Computed values

We ran r2SCAN+rVV10 on an isolated Mo adatom on Ag(111) under 3% biaxial compressive strain and found that its shortest distance to an Ag atom at the most stable adsorption site is 2.83 angstrom, its vertical distance above the outermost atom of the clean surface, at the minimum-energy site is 2.27 angstrom, its net atomic charge from Bader analysis at the most stable site is 0.38 e, its abs(m<sub>s</sub>) of the adatom from Hirshfeld partitioning, lowest-energy adsorption site is 4.68 μB and its hcp-hollow energy minus fcc-hollow energy is 0.007 eV.